Computed values

rev-vdW-DF2//r2SCAN+rVV10 predicts that the reaction H2S(g) → SH* + H* (dissociative adsorption; SH goes to the In atom and H to the P atom) at two top atoms that face each other across a trough (bare In and bare P) on pristine InP(110) (1.47 nm² cell) (remark: not checked against measurements) has a pre-reaction adsorption energy (negative = energetically favorable) of -0.81 eV and a reaction energy ΔE_r with respect to the isolated reactants of -0.85 eV.

HSE06-D3(BJ)//r2SCAN+rVV10 with a CCSD(T) cluster correction predicts that the reaction N-H* + AlCl3 → N-AlCl2* + HCl (first ligand exchange) on Si(100)-2×1 saturated with coadsorbed NH2 and H (one pair per dimer, all NH2 on one side of the row) (1.18 nm² cell) (remark: not checked against measurements) has a pre-reaction adsorption energy (negative = energetically favorable) of -2.14 eV, a final-state energy with the by-product desorbed, referenced to the isolated reactants of -0.90 eV, a pre-desorption reaction energy E_rxn (vs. separated reactants) of -1.24 eV and an energy of desorption of the volatile reaction product of 0.34 eV.

RPBE//r2SCAN+rVV10 predicts that the etch step CF3I(g) → CF3 (on 1 O) + I (on 2 Hf), with the surface's O-Hf and Hf-O formed, and O-Hf and Hf-O parted (CF3I breaking its C-I bond) on clean (001)-oriented slab of monoclinic HfO2 (1.06 nm² cell) (remark: not checked against measurements; the surface is metastable, as it has a lower form) has an adsorption energy of the reactant in the initial state, negative when bound of 0.17 eV and a reaction energy referenced to the separated reactants of -1.43 eV.

rev-vdW-DF2//r2SCAN+rVV10 gives the reaction GeH3Cl(g) → GeH3* + Cl* (dissociative adsorption; the two halves go to facing atoms of two dimer rows) at whichever two nearby dimer atoms give the lowest path (bare Ge and bare Ge) on clean Ge(001)-2×1 (2.56 nm² cell) (remark: not checked against measurements) a ΔE_ads before reaction (negative if bound) of -0.48 eV, an energy of reaction, from isolated reactants to product of -1.31 eV and a reaction energy at the most stable site found, from separated reactants to product of -1.58 eV.